Computed values

Sr in place of Hf paired with a vacancy of O at the 180° domain wall on (010) in polar orthorhombic (Pca21) HfO2, with the tetragonal pattern reversed and the polar layers in register, which is locally Pbca, charge 0, defect at (0, 0, 0) and (0.25, -0.25, -0.25) of the non-polar parent's cell, 3-fold O site, one defect per 53 Å² of wall, wall moving with oxygen crossing the cation plane by r²SCAN on r²SCAN+rVV10 geometries (remark: not checked against measurements; the defect partly reverses its neighbours; the defect changes its form as the wall passes; a layer can be half reversed, so the wall's places are only nominal; the defect's form is only metastable; a lower path may be missing; a lower form on the path isn't counted; a well on the path isn't counted) => barrier for the wall to step through the defect (easier direction) 0.996 eV, barrier for the wall to step through the defect (harder direction) 1.384 eV
Ca_Al at the 180° (10-10) domain wall in wurtzite AlN, IDB* zigzag inversion boundary, net charge -1 on the defect, defect density on the wall 1 per 185 Å², wall moving as a whole flat front by HSE06 on r²SCAN+rVV10 geometries (remark: not checked against measurements; uncorrected for its images' field, which can attract the wall) => barrier for the wall to step through the defect (easier direction) 5.799 eV, barrier for the wall to step through the defect (harder direction) 6.121 eV, highest overall climb for the wall to pass the defect (easier direction) 6.095 eV, highest overall climb for the wall to pass the defect (harder direction) 6.121 eV
W in place of Hf at the 180° domain wall on (010) in polar orthorhombic (Pca21) HfO2, with the tetragonal pattern reversed and the polar layers in register, which is locally Pbca, charge +2, defect at (0, 0, 0) of the non-polar parent's cell, one defect per 106 Å² of wall, wall moving with oxygen crossing the cation plane by r²SCAN on r²SCAN+rVV10 geometries (remark: not checked against measurements; uncorrected for its images' field, which can attract the wall) => barrier for the wall to step through the defect (easier direction) 1.557 eV, barrier for the wall to step through the defect (harder direction) 1.593 eV, highest overall climb for the wall to pass the defect (easier direction) 1.852 eV, highest overall climb for the wall to pass the defect (harder direction) 1.853 eV
Zr-for-Hf substitution at the (100)-plane 180° ferroelectric domain wall in o-phase (Pca2_1) HfO2, with the tetragonal pattern reversed and the polar layers in register, charge 0, defect at (0, 0, 0) of the non-polar parent's cell, one defect per 51 Å² of wall, wall moving with oxygen crossing the cation plane by LDA on r²SCAN+rVV10 geometries (remark: not checked against measurements) => barrier for the wall to step through the defect (easier direction) 0.111 eV, barrier for the wall to step through the defect (harder direction) 0.128 eV, highest overall climb for the wall to pass the defect (easier direction) 0.153 eV, highest overall climb for the wall to pass the defect (harder direction) 0.157 eV, barrier for the same area of wall without the defect 0.124 eV
Ti_Al at the 180° (21-30) domain wall in wurtzite AlN, stepped IDB* (a kink each 2½ cells), propagating through movement of those kinks, net defect charge +1, one defect in each 82 Å² of wall by r²SCAN+rVV10 (remark: not checked against measurements; uncorrected for its images' field, which can attract the wall) => barrier for the wall to step through the defect (easier direction) 0.798 eV, barrier for the wall to step through the defect (harder direction) 0.798 eV, highest overall climb for the wall to pass the defect (easier direction) 1.102 eV, highest overall climb for the wall to pass the defect (harder direction) 1.144 eV
proton bonded to O at the 180° domain wall on (100) in polar orthorhombic (Pca2₁) Hf0.5Zr0.5O2, tetragonal mode preserved across the wall, polar layers in registry, layered cation order along c, q = +1, defect at (0.25, 0.25, 0.25) in the nonpolar parent cell, 4-fold coordinated O site, one defect per 51 Å² of wall, wall motion with O remaining in its cation tetrahedron by r²SCAN on r²SCAN+rVV10 geometries (remark: not checked against measurements; the proton changes its anion as the wall passes; the fixed cell favours places midway through a step; depends on the cell's width; a lower path may be missing; a well on the path isn't counted; uncorrected for its images' field, which can attract the wall; the defect changes its form as the wall passes) => barrier for the wall to step through the defect (easier direction) 0.273 eV, barrier for the wall to step through the defect (harder direction) 0.368 eV
Sc-for-Al and O-for-N co-substitution pair at the (11-20) 180° domain wall of wurtzite-structure AlN, armchair wall between inversion domains, defect charge +1, coordinates (0.333, 0.667, 0) and (0.333, 0.667, -0.5) referred to the nonpolar parent cell, one complex in 107 Å² of wall, propagation under a planar-wall constraint by HSE06 on r²SCAN+rVV10 geometries (remark: not checked against measurements; uncorrected for its images' field, which can attract the wall) => barrier for the wall to step through the defect (easier direction) 1.678 eV, barrier for the wall to step through the defect (harder direction) 1.829 eV, highest overall climb for the wall to pass the defect (easier direction) 2.159 eV, highest overall climb for the wall to pass the defect (harder direction) 2.397 eV
Ti-site Fe dopant–oxygen vacancy complex at the 180° (100) domain wall in tetragonal PbTiO3, a and b lattice-matched to SrTiO3, defect complex of charge +1 at fractional coordinates (0.5, 0.5, 0.5) and (0, 0.5, 0.5) of the nonpolar parent phase, one per 65 Å² of wall, flat-wall motion imposed by LDA on r²SCAN+rVV10 geometries (remark: not checked against measurements; uncorrected for its images' field, which can attract the wall; may not be converged with the cell's length) => barrier for the wall to step through the defect (easier direction) 0.112 eV, barrier for the wall to step through the defect (harder direction) 0.390 eV, highest overall climb for the wall to pass the defect (easier direction) 0.709 eV, highest overall climb for the wall to pass the defect (harder direction) 0.710 eV